Calculated properties

At the DFT (PBEsol) level, trigonal ordered Ge₀.₂Si₀.₈C [No. 156] (on the lattice of SnSi4C5) shows a directionally averaged hole effective mass (harmonic mean) of 0.514 m_0.
At the DFT (PBEsol) level, monoclinic ordered In₀.₅Ga₀.₅N [No. 8] (+3% uniaxial strain along [001]) shows a directionally averaged hole effective mass (harmonic mean) of 0.157 m_0, an E_strain of 8.935 meV per atom and an axial stress under uniaxial loading (tensile positive) of 7.423 GPa.
According to DFT (PBE), hexagonal ordered Sn₀.₅Si₀.₅O₂ [No. 187] (on the lattice of GeSiO4) (remark: doubtful) has a directionally averaged hole effective mass (harmonic mean) of 6.492 m_0.
At the LAK level, monoclinic CsH₂PO₄ (caesium dihydrogen phosphate) [No. 11] (+1.5% biaxial strain in the (001) plane) (remark: doubtful) shows a directionally averaged hole effective mass (harmonic mean) of 5.441 m_0.
At the DFT (PBEsol) level, trigonal PbCdSeTe [No. 156] shows a directionally averaged hole effective mass (harmonic mean) of 0.375 m_0.
At the DFT (PBEsol) level, monoclinic Na₃Li₃CdBr₈ [No. 12] (+0.75% biaxial strain in the (100) plane) (remark: doubtful) shows a directionally averaged hole effective mass (harmonic mean) of 1.426 m_0.
According to r2SCAN meta-GGA, CsTlCl3 [Fm-3m] (-1% uniaxial strain along [111]) has a directionally averaged hole effective mass (harmonic mean) of 0.613 m_0, an E_strain of 0.111 meV per atom and an axial stress under uniaxial loading (tensile positive) of -0.103 GPa.
According to DFT (PBEsol), tetragonal MnZnTe₂ [No. 115] (remark: doubtful) has a directionally averaged hole effective mass (harmonic mean) of 0.653 m_0.
According to DFT (PBE), monoclinic MgNiO₂ [No. 12] (remark: doubtful) has a directionally averaged hole effective mass (harmonic mean) of 3.372 m_0, a polycrystalline shear modulus in the Voigt-Reuss-Hill approximation of 98.59 GPa, a polycrystalline Young's modulus (Hill) of 247.7 GPa and a maximum site-projected spin moment of 1.449 μ_B.
According to DFT (PBE), HfZrO4 [P-4m2] (+3% uniaxial strain along [110]) (remark: doubtful) has a directionally averaged hole effective mass (harmonic mean) of 1.465 m_0.
At the PBE+D3 level, cubic Cs₂LiBiBr₆ [No. 225] (remark: doubtful) shows a directionally averaged hole effective mass (harmonic mean) of 1.170 m_0.
According to DFT-LDA, monoclinic NaMg₄LaSb₄ [No. 10] has a directionally averaged hole effective mass (harmonic mean) of 0.249 m_0.